ωB97M-V with measured sublimation enthalpies run on reaction Ru(cod)(CO)3(g) + 1/9 (CH3)3CNH2(g) → Ru(s) + 59/18 CH3CCH(g) + 3/2 CO2(g) + 1/9 HCN(g), cod: 1,5-cyclooctadiene (remark: this method missed its lab check) finished: Δ_rH(298 K) = 4.02 eV